* TiS3 in P21/m, No. 11: r²SCAN+rVV10 Pugh ratio (K/G) 1.61, longitudinal acoustic velocity 5.02 km s⁻¹, v_t 2.92 km s⁻¹, Debye-averaged speed of sound 3.24 km s⁻¹, Debye characteristic temperature 364 K, minimum lattice thermal conductivity κ_min 0.86 W m⁻¹ K⁻¹
* Ca5Ag2Bi in I4/mcm, No. 140: r2SCAN (remark: metallic, and in good metals electrons carry most of the heat) Pugh ratio (K/G) 1.94, longitudinal acoustic velocity 3.59 km s⁻¹, v_t 1.98 km s⁻¹, Debye-averaged speed of sound 2.21 km s⁻¹, Debye characteristic temperature 211 K, minimum lattice thermal conductivity κ_min 0.43 W m⁻¹ K⁻¹
* Sr2LaGa4 in Immm, No. 71: r2SCAN (remark: metallic, and in good metals electrons carry most of the heat) Pugh ratio (K/G) 1.43, longitudinal acoustic velocity 4.01 km s⁻¹, v_t 2.41 km s⁻¹, Debye-averaged speed of sound 2.67 km s⁻¹, Debye characteristic temperature 262 K, minimum lattice thermal conductivity κ_min 0.53 W m⁻¹ K⁻¹
* Ga6(BO3)5F3 in P63/m, No. 176: r2SCAN Pugh ratio (K/G) 1.89, longitudinal acoustic velocity 7.54 km s⁻¹, v_t 4.20 km s⁻¹, Debye-averaged speed of sound 4.67 km s⁻¹, Debye characteristic temperature 653 K, minimum lattice thermal conductivity κ_min 2.0 W m⁻¹ K⁻¹
* Ag2S in Cmcm, No. 63: r2SCAN Pugh ratio (K/G) 3.84, longitudinal acoustic velocity 2.68 km s⁻¹, v_t 1.18 km s⁻¹, Debye-averaged speed of sound 1.33 km s⁻¹, Debye characteristic temperature 145 K, minimum lattice thermal conductivity κ_min 0.38 W m⁻¹ K⁻¹ [experiment: Ag2S (α, monoclinic, P21/c): Debye temperature 70 K]
* TlC6OF5 in P-1, No. 2: r²SCAN+rVV10 Pugh ratio (K/G) 2.68, longitudinal acoustic velocity 2.61 km s⁻¹, v_t 1.31 km s⁻¹, Debye-averaged speed of sound 1.46 km s⁻¹, Debye characteristic temperature 187 K, minimum lattice thermal conductivity κ_min 0.53 W m⁻¹ K⁻¹
* Sc4MgAgZn2 in R-3m, No. 166: r2SCAN (remark: metallic, and in good metals electrons carry most of the heat) Pugh ratio (K/G) 1.89, longitudinal acoustic velocity 5.22 km s⁻¹, v_t 2.91 km s⁻¹, Debye-averaged speed of sound 3.24 km s⁻¹, Debye characteristic temperature 356 K, minimum lattice thermal conductivity κ_min 0.84 W m⁻¹ K⁻¹
* Zr6PtAl2 in P-62m, No. 189: r2SCAN (remark: metallic, and in good metals electrons carry most of the heat) Pugh ratio (K/G) 2.01, longitudinal acoustic velocity 5.20 km s⁻¹, v_t 2.85 km s⁻¹, Debye-averaged speed of sound 3.17 km s⁻¹, Debye characteristic temperature 343 K, minimum lattice thermal conductivity κ_min 0.80 W m⁻¹ K⁻¹
* MoZnAl2 in I-4m2, No. 119: r2SCAN (remark: metallic, and in good metals electrons carry most of the heat) Pugh ratio (K/G) 1.36, longitudinal acoustic velocity 6.98 km s⁻¹, v_t 4.25 km s⁻¹, Debye-averaged speed of sound 4.70 km s⁻¹, Debye characteristic temperature 574 K, minimum lattice thermal conductivity κ_min 1.5 W m⁻¹ K⁻¹
* MgNbRuIr in F-43m, No. 216: r2SCAN (remark: metallic, and in good metals electrons carry most of the heat) Pugh ratio (K/G) 1.88, longitudinal acoustic velocity 5.80 km s⁻¹, v_t 3.24 km s⁻¹, Debye-averaged speed of sound 3.60 km s⁻¹, Debye characteristic temperature 433 K, minimum lattice thermal conductivity κ_min 1.1 W m⁻¹ K⁻¹
* 2H delafossite AgAlO2: r2SCAN Pugh ratio (K/G) 2.75, longitudinal acoustic velocity 6.42 km s⁻¹, v_t 3.18 km s⁻¹, Debye-averaged speed of sound 3.57 km s⁻¹, Debye characteristic temperature 477 K, minimum lattice thermal conductivity κ_min 1.4 W m⁻¹ K⁻¹
* TaNb6Ge in R-3m, No. 166: r2SCAN (remark: metallic, and in good metals electrons carry most of the heat) Pugh ratio (K/G) 3.98, longitudinal acoustic velocity 5.01 km s⁻¹, v_t 2.17 km s⁻¹, Debye-averaged speed of sound 2.45 km s⁻¹, Debye characteristic temperature 281 K, minimum lattice thermal conductivity κ_min 0.77 W m⁻¹ K⁻¹
* GdAgSi in P-62m, No. 189: r2SCAN (remark: metallic, and in good metals electrons carry most of the heat) Pugh ratio (K/G) 1.65, longitudinal acoustic velocity 4.54 km s⁻¹, v_t 2.63 km s⁻¹, Debye-averaged speed of sound 2.91 km s⁻¹, Debye characteristic temperature 317 K, minimum lattice thermal conductivity κ_min 0.73 W m⁻¹ K⁻¹
* Ta4Nb7 in P-1, No. 2: r2SCAN (remark: metallic, and in good metals electrons carry most of the heat) Pugh ratio (K/G) 4.14, longitudinal acoustic velocity 4.61 km s⁻¹, v_t 1.97 km s⁻¹, Debye-averaged speed of sound 2.23 km s⁻¹, Debye characteristic temperature 253 K, minimum lattice thermal conductivity κ_min 0.69 W m⁻¹ K⁻¹
* Y2Pt4Al3Si in P-4m2: r2SCAN (remark: metallic, and in good metals electrons carry most of the heat) Pugh ratio (K/G) 2.87, longitudinal acoustic velocity 4.68 km s⁻¹, v_t 2.28 km s⁻¹, Debye-averaged speed of sound 2.57 km s⁻¹, Debye characteristic temperature 292 K, minimum lattice thermal conductivity κ_min 0.75 W m⁻¹ K⁻¹
* ScInS3 in P21/m, No. 11: r²SCAN+rVV10 Pugh ratio (K/G) 2.20, longitudinal acoustic velocity 3.84 km s⁻¹, v_t 2.04 km s⁻¹, Debye-averaged speed of sound 2.28 km s⁻¹, Debye characteristic temperature 234 K, minimum lattice thermal conductivity κ_min 0.52 W m⁻¹ K⁻¹
* MgMnAu4 in P4/mmm, No. 123: r2SCAN (remark: metallic, and in good metals electrons carry most of the heat) Pugh ratio (K/G) 4.43, longitudinal acoustic velocity 3.32 km s⁻¹, v_t 1.38 km s⁻¹, Debye-averaged speed of sound 1.56 km s⁻¹, Debye characteristic temperature 180 K, minimum lattice thermal conductivity κ_min 0.51 W m⁻¹ K⁻¹
* CaLaPd2Ga2 in P-3m1, No. 164: r2SCAN (remark: metallic, and in good metals electrons carry most of the heat) Pugh ratio (K/G) 3.83, longitudinal acoustic velocity 3.63 km s⁻¹, v_t 1.60 km s⁻¹, Debye-averaged speed of sound 1.80 km s⁻¹, Debye characteristic temperature 191 K, minimum lattice thermal conductivity κ_min 0.48 W m⁻¹ K⁻¹
* La4BiTe2Se in P2/m, No. 10: r²SCAN+rVV10 (remark: metallic, and in good metals electrons carry most of the heat) Pugh ratio (K/G) 1.96, longitudinal acoustic velocity 3.86 km s⁻¹, v_t 2.13 km s⁻¹, Debye-averaged speed of sound 2.37 km s⁻¹, Debye characteristic temperature 220 K, minimum lattice thermal conductivity κ_min 0.44 W m⁻¹ K⁻¹
* ZnCr4Se8 in F-43m, No. 216: r2SCAN (remark: metallic, and in good metals electrons carry most of the heat) Pugh ratio (K/G) 2.01, longitudinal acoustic velocity 4.18 km s⁻¹, v_t 2.29 km s⁻¹, Debye-averaged speed of sound 2.55 km s⁻¹, Debye characteristic temperature 274 K, minimum lattice thermal conductivity κ_min 0.64 W m⁻¹ K⁻¹
* Mg14NiVO16 in P4/mmm: r²SCAN+U Pugh ratio (K/G) 1.30, longitudinal acoustic velocity 9.40 km s⁻¹, v_t 5.80 km s⁻¹, Debye-averaged speed of sound 6.40 km s⁻¹, Debye characteristic temperature 904 K, minimum lattice thermal conductivity κ_min 2.6 W m⁻¹ K⁻¹
* YbRh6As4 in P-6m2, No. 187: r2SCAN (remark: metallic, and in good metals electrons carry most of the heat) Pugh ratio (K/G) 3.05, longitudinal acoustic velocity 5.07 km s⁻¹, v_t 2.42 km s⁻¹, Debye-averaged speed of sound 2.72 km s⁻¹, Debye characteristic temperature 325 K, minimum lattice thermal conductivity κ_min 0.89 W m⁻¹ K⁻¹
* Ba4PdI4 in C2/m, No. 12: r²SCAN+rVV10 (remark: metallic, and in good metals electrons carry most of the heat) Pugh ratio (K/G) 2.30, longitudinal acoustic velocity 2.12 km s⁻¹, v_t 1.11 km s⁻¹, Debye-averaged speed of sound 1.24 km s⁻¹, Debye characteristic temperature 104 K, minimum lattice thermal conductivity κ_min 0.19 W m⁻¹ K⁻¹
* BaPtIn6 in P4/mmm: r2SCAN (remark: metallic, and in good metals electrons carry most of the heat) Pugh ratio (K/G) 2.17, longitudinal acoustic velocity 3.41 km s⁻¹, v_t 1.82 km s⁻¹, Debye-averaged speed of sound 2.04 km s⁻¹, Debye characteristic temperature 203 K, minimum lattice thermal conductivity κ_min 0.44 W m⁻¹ K⁻¹
* EuCu2Ge2 in I4/mmm, No. 139: r2SCAN (remark: metallic, and in good metals electrons carry most of the heat) Pugh ratio (K/G) 1.72, longitudinal acoustic velocity 4.46 km s⁻¹, v_t 2.55 km s⁻¹, Debye-averaged speed of sound 2.83 km s⁻¹, Debye characteristic temperature 324 K, minimum lattice thermal conductivity κ_min 0.78 W m⁻¹ K⁻¹
* La6Mg23Te in Fm-3m, No. 225: r2SCAN (remark: metallic, and in good metals electrons carry most of the heat) Pugh ratio (K/G) 1.64, longitudinal acoustic velocity 4.78 km s⁻¹, v_t 2.77 km s⁻¹, Debye-averaged speed of sound 3.07 km s⁻¹, Debye characteristic temperature 307 K, minimum lattice thermal conductivity κ_min 0.65 W m⁻¹ K⁻¹
* CaAu8Zn2 in C2/m, No. 12: r2SCAN (remark: metallic, and in good metals electrons carry most of the heat) Pugh ratio (K/G) 4.46, longitudinal acoustic velocity 3.09 km s⁻¹, v_t 1.28 km s⁻¹, Debye-averaged speed of sound 1.45 km s⁻¹, Debye characteristic temperature 166 K, minimum lattice thermal conductivity κ_min 0.46 W m⁻¹ K⁻¹
* SrP8N14 in Cmcm, No. 63: r2SCAN Pugh ratio (K/G) 1.72, longitudinal acoustic velocity 8.53 km s⁻¹, v_t 4.88 km s⁻¹, Debye-averaged speed of sound 5.42 km s⁻¹, Debye characteristic temperature 710 K, minimum lattice thermal conductivity κ_min 2.0 W m⁻¹ K⁻¹
* BaWS4 in P21/c: r²SCAN+rVV10 Pugh ratio (K/G) 2.56, longitudinal acoustic velocity 3.16 km s⁻¹, v_t 1.60 km s⁻¹, Debye-averaged speed of sound 1.79 km s⁻¹, Debye characteristic temperature 176 K, minimum lattice thermal conductivity κ_min 0.38 W m⁻¹ K⁻¹
* Bi2MgHfO6 in R3, No. 146: r2SCAN Pugh ratio (K/G) 2.32, longitudinal acoustic velocity 3.96 km s⁻¹, v_t 2.07 km s⁻¹, Debye-averaged speed of sound 2.31 km s⁻¹, Debye characteristic temperature 289 K, minimum lattice thermal conductivity κ_min 0.79 W m⁻¹ K⁻¹
* C3H8Cl5N2NaO2Os in P-1: r²SCAN+rVV10 Pugh ratio (K/G) 2.42, longitudinal acoustic velocity 3.04 km s⁻¹, v_t 1.57 km s⁻¹, Debye-averaged speed of sound 1.76 km s⁻¹, Debye characteristic temperature 222 K, minimum lattice thermal conductivity κ_min 0.62 W m⁻¹ K⁻¹
* Ba3CaSe4 in P4/mmm: r²SCAN+rVV10 Pugh ratio (K/G) 1.70, longitudinal acoustic velocity 4.01 km s⁻¹, v_t 2.30 km s⁻¹, Debye-averaged speed of sound 2.56 km s⁻¹, Debye characteristic temperature 236 K, minimum lattice thermal conductivity κ_min 0.46 W m⁻¹ K⁻¹